Computed values

PBEsol gives neutral Pu_Al in AuCu3-type PuAl3 (32 atoms per supercell) (remark: not the ground state) a mean radial shift ⟨Δr⟩ of the defect's first neighbours (negative if inward) of 0.044 angstrom and a maximum displacement of a host atom from its unrelaxed position of 0.113 angstrom.
r2SCAN gives a neutral Nb vacancy in half-Heusler NbIrGe (F-43m) (24-atom cell) a mean radial shift ⟨Δr⟩ of the defect's first neighbours (negative if inward) of 0.013 angstrom and a maximum displacement of a host atom from its unrelaxed position of 0.029 angstrom.
r2SCAN predicts that neutral V_Ni (site 2 of 2) in Ni6InSb (P-6m2, no. 187) (24 atoms per supercell) has a mean radial shift ⟨Δr⟩ of the defect's first neighbours (negative if inward) of -0.014 angstrom and a maximum displacement of a host atom from its unrelaxed position of 0.116 angstrom.
r2SCAN+D3(BJ) predicts that neutral V_S (site 1 of 2) in Sn2SSe3 (P3m1, no. 156) (36 atoms per supercell) has a mean radial shift ⟨Δr⟩ of the defect's first neighbours (negative if inward) of 0.101 angstrom and a maximum displacement of a host atom from its unrelaxed position of 0.580 angstrom.